NaGeSb (P6_3mc, no. 186), +1% (0001) biaxial strain / vdW-DF3-opt2 / calculated bandgap 0.00 eV
AgCuCdSiTe4 (I-4, no. 82) / r²SCAN+SOC / directional harmonic mean hole mass ⟨1/m_h*⟩⁻¹ 0.158 m₀
CoNbO3 (R-3, no. 148) / DFT (PBEsol) / ΔE_f -1.83 eV per atom
KBO2 (I-42d, no. 122) / MACE-MPA-0 (machine-learned potential) / C11 289.7 GPa / C12 64.80 GPa / C13 94.28 GPa / C33 194.3 GPa / C44 -35.84 GPa
Bi2Si2O7 (C2/m, no. 12) / hybrid DFT (HSE06) / calculated bandgap 3.49 eV
PtPdAgGa (P4mm, no. 99) / DFT (PBEsol) / C13 151.3 GPa / C33 211.8 GPa / C44 73.14 GPa / orientationally averaged unscreened plasma frequency 6.705 eV / free-carrier plasma energy in the ab plane 6.230 eV / intraband plasma frequency ω_p (E ∥ c) 7.567 eV
Ti2Cr (Cmcm, no. 63), -0.5% (001) biaxial strain / DFT (r2SCAN) / lowest optical-branch frequency at the BZ center (negative for an imaginary mode) 118.1 cm⁻¹
SrHfF6 (R-3m, no. 166) / DFT-LDA (remark: doubtful: it includes the strain energy of another functional's geometry) / energy per atom referenced to the Fm-3m structure 17.16 meV/atom